- C5Si2Sn in I-4: GFN1-xTB (tight binding) polycrystalline transverse sound velocity 5.531 km/s, Debye temperature from elastic wave velocities 847.1 K